At the HSE12+SOC level, Hf2Nb2Zn (I4/mmm) shows a mean atomic volume of 19 Å3/atom.

At the r2SCAN level, Ba2Al7Sn (P-4m2) shows an e-ph resistivity at room temperature (I ∥ ab) of 13.78 μΩ cm, a ρ_c (phonon-limited, 300 K) of 117.7 μΩ cm, an electron-phonon coupling constant λ of 0.343 and an electronic mean free path ℓ at room temperature of 11.55 nm.

According to PET-OMat-S (machine-learned potential), Zr2Co2BiSb (P-4m2) (2/2 superlattice) has an orientation-averaged phonon thermal conductivity at room temperature of 11.82 W/(m·K), a phonon thermal conductivity κ_ph in the plane normal to c at room temperature of 13.88 W/(m·K), a c-axis lattice thermal conductivity at room temperature of 7.683 W/(m·K) and a mean κ_lat of the monoisotopic crystal at room temperature of 12.10 W/(m·K).

According to HSE03, Si4GeC3 (P-43m) ((001)-plane biaxial strain: +0.8%) has a density of states N(E) averaged over approximately E_F ± 0.2 eV of 0.080 states/eV per atom, a total energy per atom referenced to zero strain of 1.659 meV atom⁻¹ and a mean biaxial stress (tension positive) of 2.586 GPa.

According to HSE12s+SOC, Nb2TiSnS8 (P-1) has a density of states N(E) averaged over approximately E_F ± 0.4 eV of 0.347 states/eV per atom.

At the r2SCAN level, ScPdAg (I4mm) shows a ρ of 8.132 g cm⁻³, a mean nearest-neighbour distance of 2.813 Å, a lattice parameter along the a axis of 3.442 Å, a c lattice constant of 8.936 Å and a Pd-site bond length averaged over the 10 nearest neighbours of 2.870 Å.

According to HSE06+D3(BJ), digallium pentatelluride (C2/m) has a mean atomic volume of 29 Å3/atom.

According to r2SCAN, ZrVAg (P4/nmm) has a density of states N(E) averaged over approximately E_F ± 0.2 eV of 0.817 states/eV per atom.

At the PBEsol level, BiCuHfS4 (Imma) shows a ΔH_f of -0.9 eV/atom.

According to PET-OMAD-S+D3(BJ) (machine-learned potential), InGaAlAs3 (Imm2) has a Voigt–Reuss–Hill shear modulus of 30.45 GPa, a Hill-averaged Young's modulus of 79.22 GPa, a ν (Hill average) of 0.301, an empirically estimated Vickers hardness of 4.598 GPa, a longitudinal acoustic velocity (polycrystalline average) of 4.588 km s⁻¹ and a polycrystalline transverse sound velocity of 2.449 km s⁻¹.

According to HSE12, TaRhPdAg (Pmmm) has a mean atomic volume of 15 Å3/atom.

At the B1WC level, GeSiO4 (Cmmm) (at 6 GPa) shows a calculated direct band gap of 5.215 eV.

At the rVV10 level, PtTeF2 (P2_1/m) shows a conduction-band effective mass of 0.44 m_e.

At the r2SCAN level, Ag3In2GaTe6 (C2) shows a mean atomic volume of 33 Å3/atom.

At the MVS level, MgCdZnS3 (P3m1) shows a conduction-band effective mass of 0.24 m_e.

At the PBEsol level, Ba2MgSeO6 (Fm-3m) (remark: doubtful) shows a static k value of 16.

According to optPBE-vdW, ZnCd2C3N6 (C2/m) ((010)-plane biaxial strain: -1%) has a total energy per atom referenced to zero strain of 1.700 meV atom⁻¹ and a mean biaxial stress (tension positive) of -2.028 GPa.

According to PET-MAD-S 1.6 (machine-learned potential), Hf5Pt3 (P-4m2) (uniaxial strain ∥ [001]: +3%) has a lowest zone-centre optic mode frequency (negative when imaginary) of 56.18 1/cm.

According to r2SCAN+D3(BJ), O1-nickel dioxide (uniaxial strain ∥ [1-100]: +0.75%) (remark: without LO-TO splitting) has a maximum zone-center phonon frequency (no LO-TO splitting) of 676 1/cm.

According to PBEsol, In6AlP5As2 (R3m) has a harmonic average of the effective mass of holes over crystal directions of 0.130 m_e, a Voigt–Reuss–Hill shear modulus of 32.11 GPa, a Hill-averaged Young's modulus of 82.83 GPa, a single-crystal elastic constant C11 of 115.3 GPa and a single-crystal elastic constant C12 of 44.31 GPa.

At the HSE06 level, LiScCu4 (F-43m) shows a lowest zone-centre optic mode frequency (negative when imaginary) of 99.78 1/cm.

At the HSE06 level, Ti8Mo2NiPt (I4/mmm) ((100)-plane biaxial strain: -1.5%) shows a density of states N(E) averaged over approximately E_F ± 0.4 eV of 0.966 states/eV per atom, a total energy per atom referenced to zero strain of 4.722 meV atom⁻¹ and a mean biaxial stress (tension positive) of -2.772 GPa.

According to GAM, In3Al2P2Sb3 (R3m) ((0001)-plane biaxial strain: -1.5%) has a calculated VBM–CBM gap of 0.0 eV.

At the r2SCAN+rVV10 level, Ba2CuNiO4 (C2/m) ((001)-plane biaxial strain: -1%) shows a net spin moment of 0.1 Bohr magnetons per atom.

According to PBEsol0+SOC, BaAsH (P2_1/m) has a lowest zone-centre optic mode frequency (negative when imaginary) of 51.99 1/cm.

At the PBEsol level, BaSr2SiO5 (Fmmm) shows a mean atomic volume of 15 Å3/atom.

At the PBEsol level, RbBeSb (P-6m2) shows a mean atomic volume of 29 Å3/atom.

According to PET-OMAD-S (machine-learned potential), Na8SeO3 (Pm-3m) has a bulk modulus B of 37 GPa.

According to rev-vdW-DF2, Rb2TeBr5Cl (I4) has a calculated VBM–CBM gap of 2.0 eV.

According to r2SCAN, Ta3TiC2Sn2 (P3m1) has a calculated VBM–CBM gap of 0.0 eV.

At the r2SCAN level, Al2Ga2NAs3 (Cm) shows a ΔH_f of -0.5 eV/atom.

At the GFN1-xTB (tight binding) level, SnSi2Ge3 (Cm) ((001)-plane biaxial strain: +1%) shows a mean atomic volume of 25 Å3/atom.